Calculations on a surface Cu atom (bonded to 9 Cu, and to P of the adsorbate; 0.1 Å below the adsorbate-free surface's top heavy atom; one of 2 alike) beside reacted PCl3 (split into P (on Cu) and 3 × Cl (on Cu)) on clean Cu(111) (adsorbate coverage of 1.14 per nm²) with r2SCAN on r2SCAN+rVV10 geometries (remark: other products may be lower) yield an initial-state Bader charge of Cu (no core hole) of 0.00 e, a Q$_{Bader}$ of Cu (final state, incl. core-hole charge) of 0.50 e and a CLS_max − CLS_min for Cu 2p3/2 over like atoms (initial state) of 0.09 eV.